Simulation summary

We ran PET-OMat-S (machine-learned potential) on Lu5HfN6 [C2/m] and found that its bulk modulus K is 192 GPa.